MnNi2Pt8 (C2/m)
functional: DFT-r2SCAN
ωp: 3.61 eV
rms band velocity at the Fermi level: 3.04 ×10⁵ m/s
ρ·λ: 13.9 ×10⁻¹⁶ Ω m²
lowest plasma frequency ωp: 3.20 eV
maximum plasma energy ħω_p: 3.85 eV
ρλ product along the best axis: 11.5 ×10⁻¹⁶ Ω m²

LaPdSi3 (P2/m)
functional: DFT-r2SCAN
ωp: 3.51 eV
rms band velocity at the Fermi level: 5.74 ×10⁵ m/s
ρ·λ: 24.9 ×10⁻¹⁶ Ω m²
lowest plasma frequency ωp: 2.32 eV
maximum plasma energy ħω_p: 4.10 eV
ρλ product along the best axis: 19.2 ×10⁻¹⁶ Ω m²

CaPdAs (Pnma)
functional: DFT-r2SCAN
ωp: 3.71 eV
rms band velocity at the Fermi level: 4.72 ×10⁵ m/s
ρ·λ: 17.5 ×10⁻¹⁶ Ω m²
lowest plasma frequency ωp: 2.75 eV
maximum plasma energy ħω_p: 4.73 eV
ρλ product along the best axis: 10.4 ×10⁻¹⁶ Ω m²

CuNiI4 (C2)
functional: r2SCAN+U+rVV10
ωp: 2.07 eV
rms band velocity at the Fermi level: 2.66 ×10⁵ m/s
ρ·λ: 34.0 ×10⁻¹⁶ Ω m²
lowest plasma frequency ωp: 1.88 eV
maximum plasma energy ħω_p: 2.17 eV
ρλ product along the best axis: 31.9 ×10⁻¹⁶ Ω m²